Simulation summary

Compound	Space group	Method	Remark	Phonon-limited mean free path of electrons at 300 K [nm]	Phonon-limited resistivity at 300 K [μΩ cm]
vanadium(IV) oxide(B)	-	phonons alone in PBEsol, with the spins held in order, at 300 K	-	1.0	321.99
MnNiAs	P4/nmm	phonons alone in PBEsol, with the spins held in order, at 300 K	relaxed again to a volume 8% smaller than its try's	3.2	52.21
Co4Pt5	I4/mmm	phonons alone in PBEsol, with the spins held in order, at 300 K	-	23.9	6.77